Simulation summary

| formula | space group | system | method | remark | result |
|---|---|---|---|---|---|
| alpha-GaN | - | Li_Ga-Mg_Ga complex, net magnetization 1 μB (q = 0), 2 μB (q = -1), metastable geometry for q = 0 | HISS | may be a broken-symmetry spin state | mass-weighted displacement ΔQ between the charge states (0/-1) 1.96 amu^½ Å; largest displacement of an atom between the charge states (0/-1) 0.24 Å |
| alpha-quartz SiO₂ | - | P_Si-V_Si complex, spin-polarized, total moment 0 μB at charge state -1 and 1 μB at charge state -2 | HISS | one charge is never the lowest (negative U) | mass-weighted displacement ΔQ between the charge states (-1/-2) 9.54 amu^½ Å; largest displacement of an atom between the charge states (-1/-2) 1.23 Å |
| monoclinic HfO₂ | P2₁/c | W_Hf-Hᵢ complex, net magnetization 2 μB (q = +1), 1 μB (q = 0), metastable geometry for q = +1 | DD-r2SCAN | - | mass-weighted displacement ΔQ between the charge states (+1/0) 4.53 amu^½ Å; largest displacement of an atom between the charge states (+1/0) 1.18 Å |
| corundum (Al₂O₃) | - | Ptᵢ, net magnetization 1 μB (q = -1), 0 μB (q = -2), metastable geometry for q = -1 | r²SCAN | one charge is never the lowest (negative U) | mass-weighted displacement ΔQ between the charge states (-1/-2) 5.53 amu^½ Å; largest displacement of an atom between the charge states (-1/-2) 0.75 Å |
| C | Fd-3m | Pt on C's site, net spin 2 μB at charge 0 and 3 μB at charge -1, in a metastable form at charge 0 | HSE | - | mass-weighted displacement ΔQ between the charge states (0/-1) 1.15 amu^½ Å; largest displacement of an atom between the charge states (0/-1) 0.10 Å |
| hexagonal La₂O₃ | P3̄m1 | C_La, net magnetization 1 μB (q = -2), 2 μB (q = -3), metastable geometry for q = -3 | DD-r2SCAN | it has rearranged away from the named sites; one charge is never the lowest (negative U); the same atoms are lower as another defect | mass-weighted displacement ΔQ between the charge states (-2/-3) 4.79 amu^½ Å; largest displacement of an atom between the charge states (-2/-3) 0.71 Å |
| antiferrodistortive SrTiO₃ | - | Os_Ti, spin-polarized, total moment 2 μB at charge state 0 and 1 μB at charge state -1 | r²SCAN | depends on the cell's size; may include a distortion of the host itself | mass-weighted displacement ΔQ between the charge states (0/-1) 1.37 amu^½ Å; largest displacement of an atom between the charge states (0/-1) 0.06 Å |
| 4H-SiC | P63mc | Ga on Si's site next to a vacancy of Si, on the hexagonal site of Si and the quasi-cubic site of Si, net spin 3 μB at charge -2 and 2 μB at charge -3 | HSE | the spin is unsure; the pair isn't bound at some charges | mass-weighted displacement ΔQ between the charge states (-2/-3) 0.70 amu^½ Å; largest displacement of an atom between the charge states (-2/-3) 0.05 Å |
| interstitial H near the HfO₂/GaN(0001) interface | - | Ga-face (0001) GaN against a-HfO₂, interface 1, 1.0 Å into the amorphous side, neighbours 1 O (charge +1) or 2 Hf (charge -1) | HSE | one site in one model; not converged with the cell's size; this method missed its lab check; includes rebonding | mass-weighted displacement ΔQ between the charge states (+1/-1) 24.8 amu^½ Å |
| anatase (TiO₂) | - | Bi_Ti, spin-polarized, total moment 0 μB at charge state +1 and 1 μB at charge state 0 | r²SCAN | one charge is never the lowest (negative U) | mass-weighted displacement ΔQ between the charge states (+1/0) 1.37 amu^½ Å; largest displacement of an atom between the charge states (+1/0) 0.11 Å |
| tungstenite (WS₂) | P6₃/mmc | V_W, spin-polarized, total moment 2 μB at charge state -2 and 1 μB at charge state -3 | r²SCAN | the spin is unsure; one charge would lose its carrier to a band; an unsure charge correction | mass-weighted displacement ΔQ between the charge states (-2/-3) 1.27 amu^½ Å; largest displacement of an atom between the charge states (-2/-3) 0.05 Å |
| cubic AlAs | - | Al_As, spin-polarized, total moment 2 μB at charge state +2 and 3 μB at charge state +1 | HSE | one charge is never the lowest (negative U) | mass-weighted displacement ΔQ between the charge states (+2/+1) 3.50 amu^½ Å; largest displacement of an atom between the charge states (+2/+1) 0.53 Å |
| interstitial hydrogen near the Si₃N₄/Si(111) heterointerface | - | site in a-Si₃N₄ at 0.9 Å from interface no. 1, coordinated by 1 N in the +1 state and by 1 N in the -1 state | HSE | one site in one model; one charge is only metastable; the H stays a proton, with its electrons on the stack's own atoms; this method missed its lab check; includes rebonding | mass-weighted displacement ΔQ between the charge states (+1/-1) 15.0 amu^½ Å |
| Si-I | - | Al_Si-Siᵢ complex, spin-polarized, total moment 1 μB at charge state +2 and 0 μB at charge state +1 | HISS | it has rearranged away from the named sites | mass-weighted displacement ΔQ between the charge states (+2/+1) 0.27 amu^½ Å; largest displacement of an atom between the charge states (+2/+1) 0.01 Å |
| wurtzite AlN | - | Ti_Al, spin-polarized, total moment 0 μB at charge state +1 and 1 μB at charge state 0 | r²SCAN | - | mass-weighted displacement ΔQ between the charge states (+1/0) 1.03 amu^½ Å; largest displacement of an atom between the charge states (+1/0) 0.09 Å |
| Si_Hf near the interface of amorphous SiO₂ capped with orthorhombic Hf₀.₅Zr₀.₅O₂(100) | - | site 6.3 Å deep in the orthorhombic Hf₀.₅Zr₀.₅O₂ layer from interface 1, bound to 7 O atoms | HSE | one site in one model; a metastable level; this method missed its lab check; includes rebonding | mass-weighted displacement ΔQ between the charge states (+1/0) 9.0 amu^½ Å |
| InGaZnO₄ | P2/m | Hf_In-Oᵢ complex, ordered cation arrangement, at the In site with 6 O nearest neighbours, mean distance 2.19 Å, net magnetization 1 μB in charge state +2 and 0 μB in charge state +1 | r²SCAN | one charge would lose its carrier to a band | mass-weighted displacement ΔQ between the charge states (+2/+1) 2.95 amu^½ Å; largest displacement of an atom between the charge states (+2/+1) 0.16 Å |
| m-ZrO₂ | - | Be_Zr, spin-polarized, total moment 1 μB at charge state -1 and 0 μB at charge state -2 | r²SCAN | it has rearranged away from the named sites; one charge is never the lowest (negative U) | mass-weighted displacement ΔQ between the charge states (-1/-2) 2.26 amu^½ Å; largest displacement of an atom between the charge states (-1/-2) 0.17 Å |
| ordered Hf₀.₅Zr₀.₅O₂ | Pc | W_Hf-Hᵢ complex, net magnetization 1 μB (q = -2), 0 μB (q = -3), metastable geometry for q = -2 | HISS | - | mass-weighted displacement ΔQ between the charge states (-2/-3) 3.12 amu^½ Å; largest displacement of an atom between the charge states (-2/-3) 0.32 Å |
| rhombohedral perovskite LaAlO₃ | - | Ca_La, spin-polarized, total moment 1 μB at charge state 0 and 0 μB at charge state -1 | DD-r2SCAN | - | mass-weighted displacement ΔQ between the charge states (0/-1) 2.97 amu^½ Å; largest displacement of an atom between the charge states (0/-1) 0.21 Å |
| an In vacancy near the interface of Al2O3 on cation-terminated In0.5Ga0.5As(001) | - | 0.3 Å into the In0.5Ga0.5As from interface 2, the lower cation-terminated (001) face of In0.5Ga0.5As against Al2O3, at a site bonded to 2 As + 3 O | HSE | one site in one model; the defect moves or rebonds away from this site; includes a wider rearrangement of the stack; not converged with the cell's size; this method missed its lab check; includes rebonding | mass-weighted displacement ΔQ between the charge states (+1/-1) 37.9 amu^½ Å |
| one Si atom replacing C in the vicinity of the Al₂O₃/4H-SiC(0001) interface | - | distance 3.2 Å into the 4H-SiC layer from interface 2, 4H-SiC C-face (0001̄) / Al₂O₃, site with 4 bonds to Si | HSE | one site in one model; this method missed its lab check; includes rebonding | mass-weighted displacement ΔQ between the charge states (0/-2) 12.2 amu^½ Å |
| HfSiO4 | I41/amd | Ni on Hf's site, net spin 2 μB at charge -2 and 1 μB at charge -3 | HSE | - | mass-weighted displacement ΔQ between the charge states (-2/-3) 2.99 amu^½ Å; largest displacement of an atom between the charge states (-2/-3) 0.32 Å |
| bixbyite In₂O₃ | Ia3̄ | Nᵢ, spin-polarized, total moment 2 μB at charge state +1 and 1 μB at charge state 0 | DD-r2SCAN | - | mass-weighted displacement ΔQ between the charge states (+1/0) 2.60 amu^½ Å; largest displacement of an atom between the charge states (+1/0) 0.14 Å |
| sphalerite (ZnS) | - | V_S, spin-polarized, total moment 1 μB at charge state -1 and 0 μB at charge state -2 | DD-r2SCAN | - | mass-weighted displacement ΔQ between the charge states (-1/-2) 3.70 amu^½ Å; largest displacement of an atom between the charge states (-1/-2) 0.21 Å |
| zinc-blende ZnSe | F4̄3m | Cr_Zn, spin-polarized, total moment 3 μB at charge state +1 and 4 μB at charge state 0 | DD-r2SCAN | - | mass-weighted displacement ΔQ between the charge states (+1/0) 3.28 amu^½ Å; largest displacement of an atom between the charge states (+1/0) 0.17 Å |
| beta-Ga₂O₃ | - | Ca_Ga-V_Ga complex, 4-fold O-coordinated Ga site (mean distance 1.84 Å) and 4-fold O-coordinated Ga site (mean distance 1.84 Å), total magnetic moment 4 μB for q = +2 and 3 μB for q = +1, metastable configuration for q = +1 | HSE | it has rearranged away from the named sites; one charge is never the lowest (negative U); the same atoms are lower as another defect; the spin is unsure | mass-weighted displacement ΔQ between the charge states (+2/+1) 2.59 amu^½ Å; largest displacement of an atom between the charge states (+2/+1) 0.18 Å |
| carbon interstitial near the interface of nitrided SiO₂ on polar 4H-SiC surfaces | - | 0.6 Å into the amorphous SiO2 from interface 2, the C face, (000-1), of 4H-SiC against nitrided SiO2, bonded to 1 C + 3 Si at charge +2, bonded to 1 C + 2 Si at charge -4 | HSE | one site in one model; one charge is only metastable; includes a wider rearrangement of the stack; its rebonding leaves an atom further out short of a bond; the defect moves or rebonds away from this site; not converged with the cell's size; this method missed its lab check; includes rebonding | mass-weighted displacement ΔQ between the charge states (-1/-3) 15.5 amu^½ Å |
| rutile GeO₂ | P4₂/mnm | germanium-site vanadium, spin-polarized, total moment 1 μB at charge state 0 and 2 μB at charge state -1 | HSE | - | mass-weighted displacement ΔQ between the charge states (0/-1) 0.87 amu^½ Å; largest displacement of an atom between the charge states (0/-1) 0.06 Å |
| gallium on the hafnium site near the interface of a-HfO₂ on a-InGa₃Zn₂O₈ | - | at a depth of 1.9 Å in amorphous HfO₂ from interface 1, 6-fold coordinated by O | HSE | one site in one model; involves a charge at which the stack's own anions bond to each other; not converged with the cell's size; this method missed its lab check; includes rebonding | mass-weighted displacement ΔQ between the charge states (+1/-1) 19.6 amu^½ Å |